DFT results

- 2H-MoS2 (P63/mmc) with N on 1.56% of the S sites (5.8×10²⁰ cm⁻³), bulk layered crystal, periodic array of neutral dopants, at the undoped r2SCAN+rVV10 lattice, no spin-orbit coupling: TASK on r²SCAN+rVV10 geometries (remark: not checked against measurements) number of free holes per dopant 1
- vanadium-doped 2H-MoS2 (P63/mmc) at a doping level of 5.8×10²⁰ atoms/cm³ (3.12% Mo-site substitution), bulk layered material, ordered neutral dopants, lattice constants fixed at pristine r2SCAN+rVV10 values, SOC neglected: HSE06 on r²SCAN+rVV10 geometries (remark: not checked against measurements) number of free holes per dopant 1, theoretical band gap of the undoped host 1.489 eV
- Zn-doped Si (Fd-3m, 3.12 at.% substitutional Zn, 1.5×10²¹ cm⁻³), periodically repeated neutral dopants, lattice constants fixed at the undoped r2SCAN values, no SOC: HSE06 on r²SCAN geometries (remark: not checked against measurements) number of free holes per dopant 2, theoretical band gap of the undoped host 1.142 eV
- Ge (Fd-3m) with Be on 3.12% of the Ge sites (1.4×10²¹ cm⁻³), periodic array of neutral dopants, at the undoped r2SCAN lattice, no spin-orbit coupling, conduction band edge taken at L: HSE06 on r²SCAN geometries (remark: not checked against measurements) number of free holes per dopant 2